| Compound | System | Theory | Remark | Thermochemical threshold energy at 0 K [eV] |
|---|---|---|---|---|
| the gas-phase dissociative ionization e⁻ + HfH2F → HfH2 + F⁺ + 2 e⁻ | - | PBE0-D3(BJ)//ωB97X-D3(BJ) | not checked against measurements; a structure keeps a stray imaginary mode | 24.43 |
| SH⁻ formation from Zr(SH)4 by gas-phase DEA with loss of neutral Zr(SH)3 | - | B2GP-PLYP-D3(BJ)//ωB97X-D3(BJ) | not checked against measurements | 1.74 |
| gas-phase dissociative electron attachment e⁻ + ZrCl(NMe2)2 → ZrCl(NMe2) + NMe2⁻ | - | B2GP-PLYP-D3(BJ)//ωB97X-D3(BJ) | not checked against measurements; a ground state's spin is unsure | 3.68 |
| gas-phase formation of the bare Pt⁺ ion via e⁻ + Pt(O2CH) → Pt⁺ + O2CH + 2e⁻ | - | r2SCAN-D4//ωB97X-D3(BJ) | not checked against measurements; includes a large, rough spin-orbit shift | 12.19 |
| dissociative electron capture by gaseous SiHFBr2 to give SiFBr2⁻ and atomic hydrogen | - | r2SCAN-D4//ωB97X-D3(BJ) | not checked against measurements | 0.92 |
| gas-phase formation of the bare Al⁺ ion via e⁻ + Al(OH) → Al⁺ + OH + 2e⁻ | - | r2SCAN-D4//ωB97X-D3(BJ) | not checked against measurements | 11.61 |
| electron-induced loss of a singly charged fluorine cation from gas-phase TaOF3 leaving neutral TaOF2 and 2 free electrons | - | CCSD(T)//ωB97X-D3(BJ) | not checked against measurements | 23.85 |
| dissociative ionization of gaseous Ir(CO)(NH3) by electron impact to give Ir(NH3) + CO⁺ + 2 e⁻ | - | B2GP-PLYP-D3(BJ)//ωB97X-D3(BJ) | not checked against measurements; spin-contaminated | 17.79 |
| electron-induced loss of a singly charged bromine cation from gas-phase COBr2 leaving neutral COBr and 2 free electrons | - | CCSD(T)//ωB97X-D3(BJ) | not checked against measurements | 13.98 |
| F⁻ production by DEA to gas-phase GeFCl2 with GeCl2 as the neutral fragment | - | ωB97M-V//ωB97X-D3(BJ) | not checked against measurements | -0.23 |
| the gas-phase dissociative ionization e⁻ + PtO → Pt⁺ + O + 2 e⁻ | - | CCSD(T)//ωB97X-D3(BJ) | not checked against measurements; a large triples correction; includes a large, rough spin-orbit shift | 12.90 |
| gas-phase dissociative electron attachment e⁻ + AlEt3 → AlEt2⁻ + C2H5 | - | CCSD(T)//ωB97X-D3(BJ) | not checked against measurements | 2.21 |
| gas-phase dissociative ionization e⁻ + SnCl2(NEtMe) → SnCl2 + NEtMe⁺ (rearranged) + 2 e⁻ | - | B2GP-PLYP-D3(BJ)//ωB97X-D3(BJ) | not checked against measurements | 6.24 |
| gas-phase dissociative ionization e⁻ + SiH3CH2SiH2Me → SiH3CHSiH2CH3 + H⁺ + 2 e⁻ | parent molecule: 1,3-disilabutane | ωB97M-V//ωB97X-D3(BJ) | not checked against measurements | 17.65 |
| gas-phase dissociative ionization e⁻ + SbH2(SMe) → SbH2 + SMe⁺ + 2 e⁻ | - | CCSD(T)//ωB97X-D3(BJ) | not checked against measurements | 11.55 |
| gas-phase dissociative electron attachment e⁻ + CoCp(C2H4)2 → Co(C2H4)2⁻ + Cp | - | r2SCAN-D4//ωB97X-D3(BJ) | not checked against measurements; the double hybrid and the other functionals disagree | 2.60 |
| gas-phase dissociative electron attachment e⁻ + n-C3F7OCF=CF2 → CF2CFOCF2CF2⁻ + CF3 | parent molecule: perfluoro(propyl vinyl ether) | PBE0-D3(BJ)//ωB97X-D3(BJ) | not checked against measurements | 1.88 |
| gas-phase dissociative ionization e⁻ + AlMe2(OSiMe3) → AlMe2 + OSiMe3⁺ (rearranged) + 2 e⁻ | - | PBE0-D3(BJ)//ωB97X-D3(BJ) | not checked against measurements | 11.64 |
| electron-induced loss of a singly charged iodine cation from gas-phase SiF3I leaving neutral SiF3 and 2 free electrons | - | B2GP-PLYP-D3(BJ)//ωB97X-D3(BJ) | not checked against measurements | 13.61 |
| the gas-phase ion-pair formation e⁻ + InH3(PH3) → InH3⁻ + PH3⁺ + e⁻ | - | r2SCAN-D4//ωB97X-D3(BJ) | not checked against measurements | 9.45 |
| dissociative electron capture by gaseous SiFCl2I to give SiFClI⁻ and atomic chlorine | - | r2SCAN-D4//ωB97X-D3(BJ) | not checked against measurements | 1.77 |
| the gas-phase ion-pair formation e⁻ + TaCl2Br3 → TaCl2Br2⁺ + Br⁻ + e⁻ | - | B2GP-PLYP-D3(BJ)//ωB97X-D3(BJ) | not checked against measurements | 6.70 |
| dissociative electron capture by gaseous PtOF2 to give PtOF⁻ and atomic fluorine | - | B2GP-PLYP-D3(BJ)//ωB97X-D3(BJ) | not checked against measurements | -1.17 |
| gas-phase dissociative ionization e⁻ + Ga(OiPr) → Ga⁺ + OiPr + 2 e⁻ | - | B2GP-PLYP-D3(BJ)//ωB97X-D3(BJ) | not checked against measurements | 10.20 |
| electron-induced loss of a singly charged chlorine cation from gas-phase GeCl3 leaving neutral GeCl2 and 2 free electrons | - | ωB97M-V//ωB97X-D3(BJ) | not checked against measurements | 14.87 |
| fragmentation of a free RhS molecule into Rh⁺ + S⁻ by inelastic electron scattering | - | CCSD(T)//ωB97X-D3(BJ) | not checked against measurements; some of this molecule's thresholds have a large triples correction; an atom's spin-orbit lowering may be too small | 8.96 |
| the gas-phase dissociative electron attachment e⁻ + SbI → Sb + I⁻ | - | ωB97M-V//ωB97X-D3(BJ) | not checked against measurements | -0.92 |
| the gas-phase dissociative electron attachment e⁻ + SiCl3(NMe2) → SiCl2(NMe2)⁻ + Cl | - | CCSD(T)//ωB97X-D3(BJ) | not checked against measurements | 2.44 |
| the gas-phase dissociative electron attachment e⁻ + Si3H8 → Si2H5⁻ + SiH3 | - | B2GP-PLYP-D3(BJ)//ωB97X-D3(BJ) | not checked against measurements | 1.48 |
| gas-phase dissociative ionization e⁻ + Ta(NtBu)(OH)2 → Ta(OH)2⁺ + NtBu + 2 e⁻ | - | r2SCAN-D4//ωB97X-D3(BJ) | not checked against measurements; a ground state's spin is unsure | 12.60 |
| O⁻ production by DEA to gas-phase Ti(O)H with TiH as the neutral fragment | - | CCSD(T)//ωB97X-D3(BJ) | not checked against measurements; some of this molecule's thresholds have a large triples correction | 5.86 |
| gas-phase dissociative ionization e⁻ + RhCp(PMe3) → Rh(PMe3)⁺ + Cp + 2 e⁻ | - | ωB97M-V//ωB97X-D3(BJ) | not checked against measurements; a ground state's spin is unsure | 8.99 |